Q: What does transition-state theory on rev-vdW-DF2//r²SCAN+rVV10 give for tricarbonyl(trimethylenemethane)ruthenium adsorbed on hydroxylated m-HfO2(-111) (2.3 terminal OH/nm², 2.3 bridging OH/nm²) (10 Pa gas pressure, 1.31 nm² cell) (remark: not checked against measurements)?
A: The common logarithm of the fraction of sites occupied by the intact molecule at equilibrium at 250 °C, disregarding reactions is -8.3.

Task: estimate the transition-state theory on optB88-vdW//r²SCAN+rVV10 result for bis(N,N'-diisopropylacetamidinato)manganese adsorbed on a full inhibitor layer of (dimethylamino)trimethylsilane (bound by SiMe3(NMe2) + H* → SiC3H9* + C2H7N; 2.8 per nm²) on amorphous SiO2 with 4.1 OH/nm² (10 Pa gas pressure, 1.45 nm² cell) (remark: not checked against measurements; one patch of a glass that a learned potential made; the slab has a lower form; with estimated vibrations).
Answer: common logarithm of the fraction of sites occupied by the intact molecule at equilibrium at 250 °C, disregarding reactions -4.5

Q: What does transition-state theory on optB88-vdW//r²SCAN+rVV10 give for tricarbonyl(trimethylenemethane)ruthenium adsorbed on a full inhibitor layer of aniline (bound by aniline + OH* → C6H6N* + H2O; 2.7 per nm²), less one molecule per cell, on a-MoO3 with 4.1 OH/nm² (Mo native oxide model) (10 Pa gas pressure, 1.46 nm² cell) (remark: not checked against measurements; one patch of a glass that a learned potential made; with estimated vibrations)?
A: The common logarithm of the fraction of sites occupied by the intact molecule at equilibrium at 250 °C, disregarding reactions is -2.8.

Task: estimate the transition-state theory on r²SCAN+rVV10 result for H2 adsorbed on a full inhibitor layer of 1-hexyne (bound by BuCCH → C6H9* + ½ H2; 5.6 per nm²) on pristine TiN(100) (10 Pa gas pressure, 1.78 nm² cell) (remark: this method missed its lab check on layers' densities and losses; may be too slow, as its settled product isn't used).
Answer: common logarithm of the fraction of sites occupied by the intact molecule at equilibrium at 250 °C, disregarding reactions -7.3